Computed values

Sodium substituting for calcium in dicalcium cuprate (space group Immm) (1 in 10) was studied in r2SCAN, where its energy of substitution equals 3.00 eV.
Within HSEsol, the (110) facet of uranium arsenide (space group Pm-3m) (9.8 Å film) is found to have a calculated E_gap of 0.00 eV. As measured, bulk UAs (Fm-3m) has a band gap of 0 eV (a metal, no gap).
A neutral Li interstitial in Cd2Zn4S5Se (space group Cm) (36-atom cell, from the pure elements) was studied in PBEsol+D3(BJ) (remark: doubtful: it includes the strain energy of another functional's geometry), where its formation energy equals -0.25 eV.
Within r²SCAN+rVV10, HgPb2Sr4 (space group R-3m) (remark: doubtful: the gap is so narrow that the bands may be inverted) is found to have a hole effective mass (harmonic mean over directions) of 0.172 m_0.
Niobium substituting for titanium in Fe2TiZr (space group P4/mmm) (1 in 8) was studied in PBEsol, where its electronic DOS in a window of about ±0.4 eV centered on the Fermi energy equals 0.745 states/eV per atom.
The (110) surface of Gd3CuO6 (space group P-1) (11.8 Å film) was studied in HSE06, where its maximum local spin moment equals 6.920 μ_B.
Iodine substituting for sulfur (site 1 of 3) in Pt4S3Se7Ti (space group P3m1) (1 in 9) was studied in r2SCAN (remark: doubtful: it includes the strain energy of another functional's geometry), where its energy of substitution equals 0.73 eV.
Ag2HgS4Si (space group Pmn21) was studied in PBEsol, where its volume per atom equals 21.7 Å³ per atom.
Si substituting for Bi (site 2 of 2) in LiIrBi2O6 (space group R3) (1 in 6) was studied in rMS-RPBEl, where its electronic DOS in a window of about ±0.4 eV centered on the Fermi energy equals 0.428 states/eV per atom.
Within r²SCAN-L, the (001) facet of CaGe2Pd4 (space group P42/mnm) (7.7 Å film) is found to have an electronic DOS in a window of about ±0.2 eV centered on the Fermi energy of 0.468 states/eV per atom.
Within SevenNet-0 (machine-learned potential), LaReIn5 (space group P4/mmm) is found to have a volume per atom of 25.0 Å³ per atom.
Within r2SCAN, indium substituting for tantalum in M'-type yttrium tantalate (1 in 4) (remark: doubtful) is found to have a maximum local spin moment of 0.693 μ_B.
Within HSE06, gadolinium(III) telluride (space group Pnma) is found to have a maximum local spin moment of 7.086 μ_B.
Cl substituting for N (site 2 of 3) in Hf3Zr4N7 (space group R3) (1 in 14) was studied in SCAN (remark: doubtful: it includes the strain energy of another functional's geometry), where its energy of substitution equals 4.44 eV.
The neutral nitrogen vacancy (site 1 of 3) in Ga2In3N5 (space group Imm2) (30-atom cell, from the pure elements) was studied in PET-OMAD-S+D3(BJ) (machine-learned potential), where its formation energy equals 1.71 eV.
Within HISS, the (110) surface of Sc4CoCu3 (space group P4/mmm) (6.7 Å film) is found to have a total magnetic moment per atom of 0.12 μB/atom.
The neutral oxygen vacancy in AlO2SY (space group P4mm) (40-atom cell, from the pure elements) was studied in HSE06, where its formation energy equals 6.29 eV.
Within LAK, Ag2CaGe2 (space group Fmmm) is found to have an electronic DOS in a window of about ±0.4 eV centered on the Fermi energy of 0.299 states/eV per atom.
Within HISS, bromine substituting for selenium in a sheet of SSeSnZn (25% Br) (remark: doubtful) is found to have a calculated maximum gap around the Fermi energy of 0.780 eV.
A neutral Li vacancy in LiTi3O6 (space group R3) (40-atom cell) was studied in mBEEF, where its electronic DOS in a window of about ±0.4 eV centered on the Fermi energy equals 0.332 states/eV per atom, its spin polarization near EF equals 41.55 %, its total magnetic moment per cell equals 3 μ_B and its maximum local spin moment equals 0.366 μ_B.
Within r2SCAN, magnesium substituting for indium in AsIn4PSb2 (space group I-42m) (1 in 16) (remark: doubtful) is found to have an energy of substitution of -0.10 eV.
Antimony substituting for sulfur (site 2 of 2) in InS6Sc3 (space group R3) (1 in 24) was studied in r2SCAN, where its calculated maximum gap around the Fermi energy equals 0.744 eV and its calculated energy gap between occupied and unoccupied states equals 0.744 eV.
The (10-11) facet of Se3Ti2 (space group R-3c) (10.3 Å film) was studied in optPBE-vdW (remark: doubtful: it includes the strain energy of another functional's geometry), where its γ_surf equals 0.82 J m-2.
SrCaNiSi3 (space group P-62m) was studied in SOGGA (remark: doubtful: it includes the strain energy of another functional's geometry), where its Ca2NiSi3–Sr2NiSi3 mixing energy (P-62m endmembers as reference) equals -17.81 meV per atom.
Lu2NbO8V (space group I-4m2) was studied in DD-RSH-CAM, where its strong-absorption edge at α = 10 × 10⁴ cm⁻¹ equals 6.906 eV, its optical reflectance for 589 nm light equals 9.904 %, its index of refraction at 589 nm equals 1.919, its imaginary part of the refractive index at 589 nm equals 0.000, its index of refraction at 193 nm equals 2.367 and its imaginary part of the refractive index at 193 nm equals 0.001.
The (001) facet of Au2HfPd (space group Pmmn) (5.0 Å film) was studied in HSE06, where its calculated E_gap equals 0.00 eV.
Within HSE06, the (100) facet of AuPd2Zr (space group I4/mmm) (6.0 Å film) is found to have an electron work function of 4.15 eV.
Within PBEsol, ZrTi2Pd5 (space group Imm2) is found to have a volume per atom of 15.8 Å³ per atom.
A neutral Pd-on-Al antisite in SrPd2Al (space group P63/mmc) (32-atom cell, from the pure elements) was studied in HSE06 (remark: doubtful: it includes the strain energy of another functional's geometry), where its formation energy equals 1.02 eV.
AuLaO (space group P4/nmm) was studied in PBEsol (remark: doubtful: the gap is so narrow that the bands may be inverted), where its electron effective mass equals 0.24 m_0.
NiO4Zn3 (space group Cmmm) was studied in PBEsol+U (remark: not the ground state), where its maximum local spin moment equals 1.733 μ_B.
Within HSE06, a slab model of the (110) surface of IrMgZn (about 9 Å thick) is found to have an electronic DOS in a window of about ±0.2 eV centered on the Fermi energy of 0.423 states/eV per atom.